formula, method, energy above the quartz form [kJ/mol per T]
SiO2 with the LAU topology at 335 K and 0.8 bar, PBE-D3(BJ), 11.5
AlPO4 (framework type CAN) at T = 352 K and p = 3.6 bar, PBE-D3(BJ), 10.4